Q: What does SCAN give for Si2Ge3C (Imm2) (+0.5% biaxial strain in the (001) plane)?
A: The near-Fermi-level density of states (DOS, window half-width ≈ 0.2 eV) is 0.026 states/eV per atom.